Simulation summary

DFT-PBEsol gives orthorhombic Fe2Mn [Fmmm] ((001) in-plane biaxial strain of +1.6%) a DOS within ~0.2 eV of EF of 1.207 states/eV per atom, an average vF of 2.947 10⁵ m/s, a spin polarization P close to the Fermi level of 48.32 %, a largest atomic spin magnetic moment of 2.097 μB, an E_strain of 7.560 meV atom⁻¹ and an average in-plane stress (tensile positive) of 6.676 GPa.
DFT-HSE06 predicts that orthorhombic ordered Hf0.75Ti0.25O2 [Pmmm] (at a pressure of 3 GPa) has a calculated band-gap energy of 3.12 eV.
DFT-PBEsol predicts that B27-TiB has a DOS within ~0.2 eV of EF of 0.500 states/eV per atom.
EAM (force field) gives rhombohedral Al9NiMoTa [R3] (remark: doubtful: it relaxed to a cell whose proportions differ from the given one's by over 8%) a mean atomic volume of 16.4 Å³ per atom.
r2SCAN+D3(BJ) gives orthorhombic RuAs4 [C222_1] a hole eff. mass (directional harmonic avg.) of 0.482 m0.
DFT-r2SCAN predicts that tetragonal BiYbO4 [I4_1/amd] (lattice fixed to that of YbVO4) (remark: 4f levels left out) has a hole eff. mass (directional harmonic avg.) of 0.380 m0.
r2SCAN+rVV10 gives monoclinic SnZrSe2Te2 [P2/m] a compression modulus of 28 GPa.
PET-MAD-S 1.6 (machine-learned potential) gives rhombohedral AlNb4C2 [R-3m] a C44 of 72.09 GPa, a Voigt-Reuss-Hill Poisson ratio ν_VRH of 0.302, a longitudinal sound velocity vl (polycrystalline) of 6.547 km s⁻¹, a polycrystalline transverse sound velocity of 3.484 km s⁻¹ and an elastic Debye temperature θD of 476.0 K.
As measured, B (amorphous) has a smallest direct gap of 1.38 eV (film, from spectral dependence of imaginary permittivity, optical constants). DFT-HSE06 gives alpha-B [R-3m] a calculated Eg^dir of 2.504 eV.
DFT-HSE06 gives monoclinic Ti2Zr2S7Se [Cm] (at a pressure of 4 GPa) a calculated band-gap energy of 0.20 eV.
HSE12s predicts that tetragonal BiGaCo2Nb2 [I-42d] has a C13 of 102.4 GPa, a C33 of 314.5 GPa, a C44 of 77.66 GPa, a Voigt-Reuss-Hill Poisson ratio ν_VRH of 0.283, a longitudinal sound velocity vl (polycrystalline) of 5.495 km s⁻¹ and a polycrystalline transverse sound velocity of 3.025 km s⁻¹.
DFT-r2SCAN predicts that tetragonal NpAsTe [P4/nmm] (uniaxially strained by +2% along [001]) has a mean atomic volume of 25.9 Å³ per atom.